DFT results

Q: What does DFT (r2SCAN) give for Pd2Cu5Ag (space group I4/mmm)?
A: The compression modulus is 158 GPa.